Computed values

When a pair made of a substitutional arsenic impurity and a substitutional oxygen impurity in diamond (C) (charge +1, Cs symmetry, atom: the defect's O, with 2 C and 1 As as neighbours) is calculated with HSE06 at r²SCAN's lattice, the Einstein frequency along the stiffest axis (all other atoms fixed) is 885 cm-1.
When GaSb (F-43m) with C on 3.12% of the Sb sites (5.5×10²⁰ cm⁻³) (periodic array of neutral dopants, at the undoped r2SCAN+rVV10 lattice, site symmetry -43m) is calculated with DFT-r2SCAN (remark: not checked against measurements), the mean C nearest-neighbour bond length is 2.078 Å, the distance of C from the ideal lattice position is 0.00 Å and the average first-nearest-neighbor (1NN) distance at the host site prior to substitution is 2.643 Å.
We ran rev-vdW-DF2 on a bilayer of MoSiGeN4 (N-Si-N-Mo-N-Ge-N from the bottom) sliding from AbBcBbA BcCaCcB to AbBcBbA CaAbAaC stacking (sites lettered from the bottom, anions in capitals) (remark: not checked against measurements) and found that its a (constrained to the monolayer lattice constant a_ML) is 2.955 Å, its change in the electrostatic potential step (top vacuum minus bottom vacuum) is -243.2 mV, its half the magnitude of the change in 2D out-of-plane polarization on switching is 1.077 pC/m and its peak interlayer shear stress (out of AbBcBbA CaAbAaC stacking) is 574 MPa.
When phosphorus substituted on a Ti site at the CSL interface between C54-type TiSi2(001) and bilayer graphene (one solute per 0.59 nm², 1:4 surface-cell ratio, relative rotation 0.1°, graphene under -2.8% and -3.4% strain, lattice constants a < b < c) is calculated with rev-vdW-DF2 (remark: not checked against measurements; an idealized interface, with no sites tried inside the graphene; the solute relaxes over 1 Å off that site), the energy of the solute at its most stable segregation site minus that on a substitutional site in bulk TiSi2 is -2.92 eV.
We ran harmonic transition-state theory on RPBE//rev-vdW-DF2 on the reaction Ru(C6H6)(chd)* → Ru(cyclo[CCHCHCHCHCH])(chd)* + H* on Ru(10-15) precovered with 1.2 chd per nm² (1.69 nm² cell, chd: 1,3-cyclohexadiene) (remark: may be too fast, as any rise to the separated fragments isn't counted) and found that its log10 of the reactive sticking probability at 300 °C, assuming no blocking by the layer is -11.1.
We ran G0W0@ωB97X-D3(BJ)//ωB97X-D3(BJ) on gaseous Cu(vtms) (name: (vinyltrimethylsilane)copper) (remark: not checked against measurements) and found that its vertical ionization energy from occupied level 1 (counted from the HOMO, degenerate levels as one) is 5.8 eV, its vertical ionization energy from occupied level 2 (counted from the HOMO, degenerate levels as one) is 8.5 eV, its vertical ionization energy from occupied level 3 (counted from the HOMO, degenerate levels as one) is 8.8 eV, its vertical ionization energy from occupied level 4 (counted from the HOMO, degenerate levels as one) is 9.0 eV, its vertical ionization energy from occupied level 5 (counted from the HOMO, degenerate levels as one) is 10.9 eV and its vertical ionization energy from occupied level 6 (counted from the HOMO, degenerate levels as one) is 11.2 eV.
When the reaction La-O + H2 → La-H + H-O of one molecule with one La-O bond in amorphous phase of La2Si2O7 (3 typical bonds, averaged) is calculated with r²SCAN on r²SCAN+rVV10 geometries (remark: barely checked against measurements; a learned potential made the glass; probably about 0.2 eV too low, to judge by coupled cluster on molecules; the search is unsure in glasses with a metal; many such bonds gave no path; at some sites the attacked bond doesn't fully break), the transition state energy E_TS (referenced to the free gas and pristine glass) is 2.08 eV.
We ran RPBE on r²SCAN+rVV10 geometries on one Ga atom on a perfect, vacancy-free 1H-WSe2 ML sheet (freestanding) (remark: not checked against measurements) and found that its ΔE‡ for passage through the sheet from the most stable site is 4.15 eV.
When the reaction Cu(P(CH3)3)Cp(g) + 2 AlH3(N(CH3)3)(g) → CuAl(s) + AlCp(g) + 2 N(CH3)3(g) + P(CH3)3(g) + 3 H2(g) is calculated with rev-vdW-DF2 (remark: this method missed its lab check, putting depositions too far uphill), the E_elec(products) − E_elec(reactants) is -0.04 eV, the Gibbs reaction energy at 200 °C, all gases at 1 bar each is -2.53 eV, the Gibbs reaction energy at 300 °C, all gases at 1 bar each is -3.00 eV and the Gibbs reaction energy at 400 °C, all gases at 1 bar each is -3.48 eV.
We ran DFT-HSE06 on a pair made of a carbon-on-silicon antisite defect and a fluorine substitutional on carbon in 4H-SiC (at the h site of Si and the k site of C, spin moment 1 μB in charge state 0 and 0 μB in charge state -1) (remark: such values missed their lab check) and found that its reorganization energy in charge state 0, from the optimized geometry of charge state -1 is 0.64 eV, its Huang–Rhys S of the final charge state 0 after a vertical transition at the geometry of charge state -1 is 9.9, its ħω_eff, charge state q = 0, along the 0/-1 configuration coordinate is 60 meV, its reorganization energy in charge state -1, from the optimized geometry of charge state 0 is 0.38 eV, its Huang–Rhys S of the final charge state -1 after a vertical transition at the geometry of charge state 0 is 6.7 and its ħω_eff, charge state q = -1, along the 0/-1 configuration coordinate is 48 meV.
We ran DFT-HSE06 on extra O atom at an interstitial site near the amorphous La2O3/amorphous SiO2 interface (3.3 Å deep in the a-La2O3 layer measured from interface 1, with bonds to 3 La and 1 O when charged 0, and to 4 La when charged -2) (remark: one site in one model; a metastable level; the defect moves or rebonds away from this site; this method missed its lab check) and found that its ε(0/-1) − E_VBM, a-La2O3 is 2.32 eV, its thermodynamic transition level (0/-1), energy below the conduction band minimum of amorphous La2O3 is 2.40 eV, its ε(0/-1) − E_VBM, a-SiO2 is 4.43 eV and its thermodynamic transition level (0/-1), energy below the conduction band minimum of amorphous SiO2 is 3.04 eV.
We ran DFT-r2SCAN on monolayer HfOCl2 in the NbOI2 structure (PE phase, fixed FE cell) (remark: not checked against measurements; it has no polar well) and found that its total energy with respect to the polar structure is 0.0 meV per 8-atom cell.